Calculated properties

a-InGaZnO4, O atom (bonded to 2 In, 1 Ga and 1 Zn; 3.75 Å from the defect) at an O vacancy (charge +2; the missing O was bonded to 1 In, 1 Ga and 1 Zn; nearest metals In at 2.1 Å, Ga at 2.3 Å, Zn at 2.4 Å, In at 3.0 Å and In at 3.4 Å) by LAK on r2SCAN geometries (remark: such values missed their lab check; a learned potential made the glass) → ¹⁷O quadrupole coupling C_Q (eQV_zz/h) -1.83 MHz